Simulation summary

SOGGA run on Na3O4Pu (Fmmm, no. 69), +2.4% biaxial strain in the (001) plane finished: net moment = 0.38 μB per atom